At the transition-state theory on rev-vdW-DF2//r²SCAN+rVV10 level, the reaction O-H* + SiMeCl3 → O-SiMeCl2* + HCl (first ligand exchange) on hydroxylated m-HfO2(-111) with 2.3 terminal and 2.3 bridging OH per nm² (cell area 1.31 nm²) (remark: r2SCAN+rVV10 missed its lab check on barriers; a lower path may exist) shows a log10 of the pseudo-first-order rate constant (s⁻¹) for reaction of a free site with the gas at 1 Torr and 200 °C of 1.0, a log10 of the pseudo-first-order rate constant (s⁻¹) for reaction of a free site with the gas at 1 Torr and 300 °C of 0.9, a log10 of the pseudo-first-order rate constant (s⁻¹) for reaction of a free site with the gas at 1 Torr and 400 °C of 0.9, a log10 of the unimolecular rate constant in s⁻¹ from the start of the path, 100 °C of 4.7, a log10 of the unimolecular rate constant in s⁻¹ from the start of the path, 200 °C of 6.3 and a log10 of the unimolecular rate constant in s⁻¹ from the start of the path, 300 °C of 7.3. At the LAK on r²SCAN geometries level, a Ga atom (bonded to 4 O at 1.82 to 1.91 Å) (the higher in coupling of 2 such) in a-InGaZnO (In:Ga:Zn = 2:3:1) (defect-free, melt-quenched sample 7) (remark: such values missed their lab check; a learned potential made the glass; the sign means little, as η is near 1) shows a ⁷¹Ga QCC (C_Q) of 24.7 MHz. According to harmonic transition-state theory on optB88-vdW//rev-vdW-DF2, the reaction Ru(acac)2(CO)2* → Ru(CH3C(O)CHC(CH2)O)(acac)(CO)2* + H* on Ru(10-15) predosed with 10.6 B per nm² (1.69 nm² cell, acac: acetylacetonate) (remark: the same calculation in rev-vdW-DF2 missed its lab check on clean surfaces' barriers; the search may have missed a lower arrangement of the layer; may be too fast, as any rise to the separated fragments isn't counted) has a log₁₀ of the surface reaction probability per collision from the gas phase at 300 °C of 0.0. At the r2SCAN meta-GGA level, an O vacancy near where Al2O3 meets the cation-terminated (001) face of In0.5Ga0.5As (5.8 Å into the amorphous Al2O3 from interface 1, the upper cation-terminated (001) face of In0.5Ga0.5As against Al2O3, total charge 0, reaction: the O vacancy + H2 → 2 H on its cations) (remark: one path at one site in one model; the H2 is bound to the site; not checked against measurements) shows a ΔE‡ (forward) of 0.04 eV, an activation energy for the reverse reaction, E_a,r of 2.00 eV and an energy difference between final and initial states, E_f − E_i of -1.95 eV.